## LiBiSe2 in R-3m
r²SCAN+rVV10 results
volume: 23.9 Å³ per atom

## tetragonal palladium monosulfide, temperature: 600, bands: hse06, carriers: electrons, doping: 19
strained cells' stresses (r²SCAN+rVV10) results
longitudinal modulus, as AMSET was given it: 177 GPa

## Ga4SnO8 in C2/m
hybrid DFT (HSE06) results
calculated band gap: 4.05 eV

## ordered Tl2Cd0.75Zn2.25Te4 in P1, triclinic
hybrid DFT (HSE06) results
calculated least direct gap: 1.94 eV

## In5As3Se3 in Pmm2
r²SCAN+rVV10 results
density: 5.39 g/cm³
energy above competing phases: 15 meV/atom
cohesive energy: 3.26 eV/atom

## Mo2CuO7 in C2, monoclinic
DFT (r2SCAN) results
lowest optical vibration: 49 cm⁻¹

## TeSe4 in Cc
r²SCAN+D4 results
density: 4.48 g/cm³
energy above competing phases: 110 meV/atom

## WMgHoLiN4 in I-4, tetragonal
DFT (r2SCAN) results
static permittivity: 11.1

## Cr2PtSe6 in P-31m, trigonal
r²SCAN+rVV10 results
volume: 20.7 Å³ per atom

## HfW2O8 in Pma2
DFT (r2SCAN) results
volume: 13.3 Å³ per atom

## sodium azide in C2/m, monoclinic
r²SCAN+rVV10 results
volume: 13.5 Å³ per atom

## ordered Sn0.5Ge0.5Te in Cm, monoclinic
r²SCANh results
net moment: 0.00 μB per atom

## magnesite (MgCO3) in R-3c
the Bethe-Salpeter equation for an X-ray absorption spectrum (on r²SCAN's bands) results
cross-section at the first peak of the C K edge by the Bethe-Salpeter equation: 9.00 Mb

## Lu4C3 in I-43d, cubic
DFT (r2SCAN) results
energy of formation: -0.47 eV per atom

## Al2MgSi3O10 in P-1, triclinic
hybrid DFT (HSE06) results
calculated least direct gap: 7.75 eV

## TiRh2MgO6 in R3, rhombohedral
r²SCAN+U results
shear modulus: 83 GPa
Young's modulus: 221 GPa

## Mg18LuLiSe16S4 in P4/m, tetragonal, (120) surface plane
r²SCAN+rVV10 results
surface energy: 0.62 J/m²

## silicon(IV) oxide in I-43m, cubic
DFT (r2SCAN) results
shear modulus: 24 GPa
Young's modulus: 51 GPa
expt.: SiO2 (amorphous, fused silica): Young's modulus 73.1 GPa (298 K); SiO2 (amorphous, glass): shear modulus 31 GPa

## Sn2PdS6 in P-31m, trigonal
HSE06+D3 results
calculated least direct gap: 1.79 eV
density: 4.81 g/cm³
energy above competing phases: 56 meV/atom

## CuFe4AlS8 in P-4
DFT (r2SCAN) results
largest atomic moment: 3.48 μB
magnetisation: 0.00 T
size of the spin polarisation at Fermi level: 99 %
lead of parallel spins over the best other order: -434 meV per magnetic atom

## ordered CsSn0.5Ge0.5Te2 in C2, monoclinic
r²SCAN+rVV10 results
net moment: 0.00 μB per atom

## BaSrHgSn in F-43m
phonons at Γ and the response to a field (r²SCAN) results
static permittivity, as AMSET was given it: 63.5
polar phonon's effective energy: 11 meV

## BiInLaAs in P2_1/m, monoclinic
r²SCAN+rVV10 results
energy of formation: -0.82 eV per atom

## ScBe2C2 in P-3m1
DFT (r2SCAN) results
shear modulus: 142 GPa
Young's modulus: 339 GPa